Calculated properties

DFT (r2SCAN) run on Zr2PtZn in P4/mmm finished: unscreened free-electron (Drude) plasma energy = 4.68 eV, lowest bare plasma energy over all polarisations = 4.40 eV, lowest plasmon excitation energy = 13.64 eV, plasmonic figure of merit −ε′/ε″ at 633 nm = 0.24, solar absorptance αs (opaque) = 41 %, daylight transmittance of a 10 nm film = 26 %
r2SCAN+rVV10 run on Ba6Bi3O in Cmc21 finished: Ba 5d partial density of states at the Fermi level per eV per Ba atom = 0.32, Bi 6s partial density of states at the Fermi level per eV per Bi atom = 0.020, Bi 6p partial density of states at the Fermi level per eV per Bi atom = 0.085, O 2p partial density of states at the Fermi level per eV per O atom = 0.022
DFT (r2SCAN) run on K4CePa3O12 in Im-3m finished: Ce 5d partial density of states at the Fermi level per eV per Ce atom = 0.045, Ce 4f partial density of states at the Fermi level per eV per Ce atom = 0.44, Pa 6d partial density of states at the Fermi level per eV per Pa atom = 0.028, Pa 5f partial density of states at the Fermi level per eV per Pa atom = 0.26, O 2p partial density of states at the Fermi level per eV per O atom = 0.49
DFT (r2SCAN) run on Zr2FeP in P21/m finished: enthalpy of formation = -0.82 eV atom⁻¹
DFT (r2SCAN) run on La3Rh2Pt7 in R-3m finished: D(EF) with spin-orbit interaction = 0.66 per eV per atom, cohesive energy Ec including the spin-orbit interaction = 5.76 eV atom⁻¹
r2SCAN+rVV10 shifted to the HSE06 gap run on BaPaTaS6 in P-31c finished: long-wavelength refractive index = 2.58, high-frequency relative permittivity = 6.66, refractive index at a wavelength of 589 nm = 2.93, double refraction at long wavelengths = 0.191, 589 nm birefringence = 0.296, photon energy at which the direct absorption coefficient reaches 1 μm⁻¹ = 2.51 eV
hybrid DFT (HSE06) run on CaW(PO4)2 in C2/m finished: theoretical minimum direct band gap = 1.87 eV
r2SCAN+rVV10 run on C4H14Cl2N2 in P21/c finished: energy offset between the first and second valence bands = 0.05 eV
r2SCAN+rVV10 run on C9H21O4P in P63 finished: energy offset between the first and second valence bands = 0.00 eV
r2SCAN+rVV10 run on Ba2AgAu4Sb3 in P-4m2 finished: theoretical bandgap energy = 0.00 eV
DFT (r2SCAN) run on Sc2InAl5 in Amm2 finished: average net Bader charge per Sc atom = 1.33 e, average net Bader charge per In atom = -1.01 e, average net Bader charge per Al atom = -0.33 e
DFT (r2SCAN) run on Sr2Ag5Zn12 in R-3m finished: Ag 4d PDOS per atom integrated over occupied states = 9.9, occupied Ag 4d band centre relative to EF = -5.27 eV, Zn 3d PDOS per atom integrated over occupied states = 10, occupied Zn 3d band centre relative to EF = -7.53 eV
DFT (r2SCAN) run on LaRhCu4 in Cmmm finished: bulk modulus = 129 GPa
DFT (r2SCAN) run on LiPr2OsO6 in P21/c finished: Pugh's ratio B/G = 2.00, speed of sound (longitudinal) = 5.00 km s⁻¹, transverse elastic wave velocity vt = 2.74 km s⁻¹, mean sound speed = 3.06 km s⁻¹, Debye temp. = 394 K, minimum lattice thermal conductivity = 1.1 W m⁻¹ K⁻¹
DFT (r2SCAN) run on Ca4Cu3In in Pmm2 finished: C11 = 45.7 GPa, C12 = 29.0 GPa, C13 = 29.7 GPa, C22 = 57.1 GPa, C23 = 33.0 GPa, C33 = 52.4 GPa
DFT (r2SCAN) run on BaAgZn in P-6m2 (remark: metallic, and in good metals electrons carry most of the heat) finished: κel at 300 K from the Wiedemann–Franz relation = 30 W m⁻¹ K⁻¹, Pugh's ratio B/G = 3.71, speed of sound (longitudinal) = 2.80 km s⁻¹, transverse elastic wave velocity vt = 1.24 km s⁻¹, mean sound speed = 1.40 km s⁻¹, Debye temp. = 136 K, minimum lattice thermal conductivity = 0.31 W m⁻¹ K⁻¹